AlN, hydrogen at an interstitial site adjacent to calcium substituting for aluminum, charge +1, spin 1/2, about C1 symmetry, nucleus: N with 3 Al at 1.90 to 1.94 Å and 1 Ca at 2.24 Å, with the most spin by hybrid DFT (HSE06) => ¹⁴N Fermi contact hyperfine constant 22.8 MHz, nitrogen-14 anisotropic hyperfine parameter (A∥ − a)/2 35.8 MHz, C_Q(¹⁴N) 5.27 MHz, asymmetry parameter of the electric-field-gradient (EFG) tensor 0.02, atomic spin population (Voronoi partitioning) 0.759 electrons, s-orbital spin population in the atom's PAW sphere 0.018 electrons
ordered Mg₀.₁₂₅Zn₀.₈₇₅Se (F4̄3m), lead substituting for magnesium, ordered alloy by DFT (r2SCAN) => Q_Bader(Pb), q = +2 1.01 e, Q_Bader(Pb), q = +1 0.93 e, Q_Bader(Pb), q = 0 0.89 e
NiAl (Pm-3m), under a constant hydrostatic tension of 2 GPa, in shear on (110) along [001], other stresses relaxed, stress and strain counted from the hydrostatic state by DFT (PBEsol) => true (Cauchy) shear stress when sheared by 1.4% 1.67 GPa, true (Cauchy) shear stress when sheared by 3.5% 4.16 GPa, true (Cauchy) shear stress when sheared by 7% 8.08 GPa, true (Cauchy) shear stress when sheared by 10.5% 11.4 GPa, true (Cauchy) shear stress when sheared by 14% 13.9 GPa, true (Cauchy) shear stress when sheared by 17.5% 15.5 GPa
single Ti atom adsorbed on V(110) by transition-state theory on r2SCAN+rVV10 with PBEsol's prefactor (remark: this method missed its lab check on barriers; the slab's magnetism may be an artefact; only a scale, as the barrier is under 3 kT) => rate constant k_hop(25 °C) per path, easiest direction 2.6e+11 s⁻¹, rate constant k_hop(100 °C) per path, easiest direction 4.5e+11 s⁻¹, rate constant k_hop(250 °C) per path, easiest direction 8.2e+11 s⁻¹, rate constant k_hop(400 °C) per path, easiest direction 1.2e+12 s⁻¹
non-crystalline In–Ga–Zn oxide with [In]:[Ga]:[Zn] = 2:1:3, O atom (bonded to 3 In and 1 Zn at 2.02 to 2.39 Å), pristine structure from quench run 5 by HSE06 on r2SCAN geometries (remark: such values missed their lab check; a learned potential made the glass) => C_Q(¹⁷O) 3.15 MHz
(101) surface of α-cristobalite SiO₂ with 4.9 Q³ silanols/nm², band of the O-H stretch of hydrogen-bonded OH bonded to Si (the lower in wavenumber of 2 such; one mode per cell) at the reacting site after the step Hf-O-H* + InMe3 → Hf-O-InMe2* + CH4 (earlier: HfCl4 binds at O-H and loses Cl as HCl, then H2O replaces the grafted group's Cl with OH, releasing HCl (three times)), 1.6 nm² per periodic cell by DFT (PBEsol) (remark: not checked against measurements; noisy force constants; the product may have lower forms) => IR intensity per cell with the field normal to the surface 420 km/mol
c-BP, cobalt substituting for boron by r2SCAN with HSE06 band edges (remark: unreliable, as a larger cell changes the relaxation energy greatly; this method missed its lab check on levels) => structural relaxation energy after a defect of charge +1 captures an electron 0.31 eV
bare monoclinic HfO2(-111), C atom (in C4H12HfN2; bonded to 3 H and N; one of 4 alike) of the adsorbed product of the step Hf(NMe2)3* → Hf(NMe2)2* + NMe2* (earlier: Hf(NMe2)4 dissociates at its bond to NMe2), coverage 0.76 per nm² by r2SCAN ΔSCF on r2SCAN+rVV10 geometries (remark: not checked against measurements; the product may have lower forms) => C 1s binding-energy shift relative to gas-phase Hf(NMe2)4 (C bonded to 3 H and N), averaged over 8 atoms of this kind -0.62 eV, initial-state contribution to the C 1s core-level binding-energy shift relative to C bonded to 3 H and N in gaseous Hf(NMe2)4, averaged over 8 such atoms 0.55 eV, final-state effect on the carbon 1s binding-energy shift relative to carbon bonded to 3 H and N in gas-phase Hf(NMe2)4, averaged over 8 such sites -1.17 eV
NH₂/NH-terminated β-Si₃N₄(0001) (6.0 NH₂/nm², 6.0 NH/nm²), etch step (*N)SiF3 + H2S(g) → *NH + SiF3(SH)(g) (H2S breaking the last Si-N back bond; once the site has reacted with 2 HF; the site also has a dative bond), A_cell = 1.50 nm² by r2SCAN+rVV10 (remark: other bonds change too; the reference surface relaxed to a lower form) => zero-point contribution to the activation barrier measured from the adsorbed reactant -0.07 eV, ΔE_ZPE of the transition state vs. separated reactants -0.01 eV, ZPE(separated products) − ZPE(separated reactants) 0.11 eV
anatase TiO₂ (100) (bulk I41/amd, free-standing slab, 8 cation layers), 2×1 surface supercell (72 Å²), each surface carrying 3 additional O as peroxo species by r2SCAN+rVV10 (remark: not checked against measurements) => cation interlayer relaxation Δd_1,2 vs. bulk (counted from the surface inward, top and bottom averaged) -9.3 %, cation interlayer relaxation Δd_2,3 vs. bulk (counted from the surface inward, top and bottom averaged) 6.4 %, cation interlayer relaxation Δd_3,4 vs. bulk (counted from the surface inward, top and bottom averaged) -4.8 %, cation interlayer relaxation Δd_4,5 vs. bulk (counted from the surface inward, top and bottom averaged) 4.5 %
silicon dangling bond with two Si neighbors and one O neighbor, near the interface between Si(001) and HfSiO₄, 0.7 Å into the Si from interface 1, the upper (001) face of Si against HfSiO4, total charge +1, reaction: Si-H + H on an anion → bare Si + H2 by HISS (remark: one path at one site in one model; the reactants have a lower arrangement; the same calculation in HSE06 missed its lab check) => energy barrier from the initial state to the transition state 0.71 eV, ΔE = E_final − E_initial 0.60 eV
amorphous In-Ga-Zn oxide (In:Ga:Zn = 2:1:1), In atom (bonded to 5 O; to 6 O without the defect; 2.42 Å from the defect) at an O vacancy (charge +2; the missing O was bonded to 3 In and 1 Zn; nearest metals In at 2.2 Å, In at 2.4 Å, In at 2.4 Å, Zn at 2.9 Å and Ga at 3.5 Å) by HSE06 on r2SCAN geometries (remark: such values missed their lab check, which had only other elements; a learned potential made the glass; includes a lasting rearrangement of the glass) => ¹¹⁵In nuclear quadrupole coupling constant (C_Q) 291 MHz